With r2SCAN+rVV10, we obtain for Pb(NH₃)₂Cl₂ (space group #12) a calculated band-gap energy of 3.56 eV.

Calculations on TlAg₂(CO₃)₂ (space group #2) with HSE06 yield a calculated band-gap energy of 0.90 eV.

Calculations on RbAgRhF6 (space group P312) with HSE06 yield a calculated band-gap energy of 1.46 eV.

With r2SCAN, we obtain for MnPd₃Sb (space group #123) a calculated band-gap energy of 0.00 eV.

Calculations on CaMgBr4 (space group P2/m) with HSE06 yield a calculated band-gap energy of 5.24 eV.

With HSE06, we obtain for K2PdO3 (space group P63/mcm) a calculated band-gap energy of 3.36 eV.

With r2SCAN, we obtain for Fe₃GeN (space group #63) a calculated band-gap energy of 0.00 eV.

Calculations on Cs₂KAs (space group #194) with HSE06 yield a calculated band-gap energy of 0.68 eV.